First-principles data

crystal & case & theory & minimum bond length from adsorbed-species iodine to surface nickel [angstrom] & minimum bond length from adsorbed-species iodine to surface silicon [angstrom] \\
\hline
atomic iodine adsorbed on the Si-terminated (111) surface of NiSi₂ with 15.6 preadsorbed nickel atoms per nm² & in-plane cell area 1.15 nm² & rev-vdW-DF2 & 2.69 & 3.09 \\